With r2SCAN molecular dynamics, we obtain for one impact of a neutral 15 eV Ar atom on pristine TiN(100) (normal incidence (polar angle 0°), impact parameter 0.1 Å to the highest atom (N), 0.10 Å to top N and 0.10 Å to Ti 2.2 Å below the top, slab temperature 0 K, depths below the host's topmost atom, negative above) (remark: one trajectory, not a mean) an E_kin of the slab at 1.3 fs of 0.00 eV, an E_kin of the slab at 8.9 fs of 0.00 eV, an E_kin of the slab at 16.7 fs of 0.04 eV, an E_kin of the slab at 25.2 fs of 1.35 eV, an E_kin of the slab at 44.6 fs of 4.87 eV and an E_kin of the slab at 47.2 fs of 4.41 eV.
Calculations on the etch step (*P)2(*PCl)GaCl → the surface without it + GaCl(g) (GaCl leaving; once the site has reacted with 1 Cl2) on bare GaP(110) (1.25 nm² cell) with r2SCAN+rVV10 (remark: not checked against measurements; it's only for a move to another site; the saddle may be that of another motion) yield an activation energy of 3.05 eV, an activation energy of the reverse reaction, measured from the adsorbed products of 1.16 eV and a maximum energy climb along the path through desorption, from any state to a later one of 3.19 eV.
Calculations on the reaction Ti(CH3)2Cp2* → Ti(CH2)(CH3)Cp2* + H* on Si-terminated C54-TiSi2(111) precovered with 17.6 Ti per nm² (cell cross-section 1.82 nm^2) with r2SCAN+rVV10//rev-vdW-DF2 (remark: the same calculation in rev-vdW-DF2 missed its lab check on clean surfaces' barriers; the program warned about an electronic state; it may split as it lands) yield an E_a from the adsorbed reactant of 0.29 eV.
With rev-vdW-DF2//r2SCAN+rVV10, we obtain for the reaction 1/2 O2(g) → O(surface) on Rh(111) slab, initially bare, with O surface coverage of 4.0 atoms per square nanometre (0.75 nm^2 surface supercell) (remark: r2SCAN+rVV10 missed its lab check; r2SCAN+rVV10's magnetism here may be an artefact) a cumulative average reaction energy up to this coverage, starting from zero of -2.19 eV and an interval-averaged reaction energy (coverage from 1.3/nm² to the current coverage) of -2.17 eV.
With HSE, we obtain for a nitrogen-for-oxygen substitution paired with an antimony-for-tin substitution in tetragonal rutile SnO2 (most stable geometry for each charge state) (remark: not checked against measurements) a relaxation volume in charge state 0 of -0.5 Å³, a dE_f/dε for biaxial strain in the (001) plane, tension positive, q = 0 of 3 meV/% and a strain derivative of the defect formation energy under uniaxial tension along [100], charge state 0 of 1 meV/%.
Calculations on wurtzite GaN alloyed with Ca and Ti at 8.33% and 8.33% of the cation sites, respectively ((0001) epitaxial film, +2% biaxial strain, alloy modeled by one Ga40Ca4Ti4N48 SQS) with r2SCAN+rVV10 yield a mean net Bader charge of Ga of 1.65 e.
Calculations on triangular Ir_10 adatom clusters on the (111) surface of cubic Ir (Fm-3m) (no reconstruction, monatomic height, on regular lattice sites, (6×6) surface cell, bounded by A-type (square microfacet) and B-type (triangular microfacet) steps, respectively) with r2SCAN+rVV10 on rescaled PBEsol geometries (remark: not checked against measurements; includes the corners and the periodic images) yield an island energy difference ΔE (A-type minus B-type steps) of 918 meV and an A-step minus B-step island energy, normalised by the perimeter length in interatomic spacings of 68.4 meV.
With r2SCAN+rVV10, we obtain for an O vacancy near the a-SiO2/monolayer-MoS2 interface (at a depth of 4.1 Å in amorphous SiO2 from interface 1, 2-fold coordinated by Si) (remark: one site in one model; one charge is only metastable; includes a wider rearrangement of the stack; the same calculation in HSE06 missed its lab check) an E_t − E_V (+2/0, ML MoS2) of -0.70 eV.
Calculations on a free-standing 2.9 nm thick (0001) film of Re (P63/mmc) (13 atomic layers, 300 K, current along [11-20]) with PBEsol + non-self-consistent spin-orbit coupling on rescaled r2SCAN geometries (remark: not checked against measurements; a lower magnetic state may have been missed) yield a ballistic conductance per unit width for a Fermi level shift of -0.2 eV of 44.2 G₀/nm, a ballistic conductance per unit width for a Fermi level shift of -0.1 eV of 41.3 G₀/nm, a ballistic conductance per unit width for a Fermi level shift of +0.1 eV of 36.4 G₀/nm and a ballistic conductance per unit width for a Fermi level shift of +0.2 eV of 35.3 G₀/nm.
Calculations on the reaction Pd* + NMe3(g) → Pd(NMe3)* at a top Pd atom (originally bonded to 4 Cl) on α-PdCl2(110) (1.55 nm² cell) with r2SCAN+rVV10 (remark: not checked against measurements; a state may be metastable) yield a ligand-uptake reaction energy of -0.50 eV.
Calculations on a ferroelectric Pca2_1 HfO2(111) film sandwiched between Ru(0001) electrodes under short-circuit conditions (6 cation planes thick, hcp Ru strained to fit the film, abrupt single-domain model, polarization counted from cubic fluorite, with 1/2 O removed and 1/2 N added for each outermost cation at its top interface) with LDA on r2SCAN+rVV10 geometries (remark: not checked against measurements) yield a change in mean electron barrier of both interfaces on polarization reversal (P_up − P_down) of -0.19 eV and an energy asymmetry between the polar states, E(P_up) − E(P_down) of -0.23 J/m^2.
With rev-vdW-DF2 on r2SCAN+rVV10 geometries, we obtain for the reaction Si-CH3 + HBr → Si-Br + CH4 of one molecule with one Si-CH3 bond in hydrogenated a-SiC containing 42 atom % H (Si40C44H60 supercell) (one scissile bond of 1.88 Å picked for a low-energy TS, attacked Si centre bearing 4 C, departing C bearing 3 H and 1 Si at 106°, 108° and 120° to the scissile bond) (remark: the same calculation in r2SCAN+rVV10 missed its lab check on reaction energies; the glass is a bond-switching model) a reaction energy (relative to the gas-phase molecule and pristine glass, by-product in the gas phase, negative if exothermic) of -1.23 eV.